HSE06 on r2SCAN geometries run on amorphous InGaZnO4 quenched at 270 K/ps, Ga atom (neighbours O at 1.83, 1.86 and 1.86 Å; H at 1.63 Å; nearest metal Zn at 2.90 Å; 1.63 Å from the defect) at an O vacancy holding one H (charge +1; as H on metal; the missing O was bonded to 2 In, 1 Ga and 1 Zn; nearest metals Ga at 1.8 Å, In at 2.2 Å, In at 2.3 Å, Zn at 2.4 Å and In at 3.6 Å) (remark: such values missed their lab check; a learned potential made the glass) finished: ⁷¹Ga quadrupolar coupling constant C_Q = 15.1 MHz, quadrupolar asymmetry = 0.58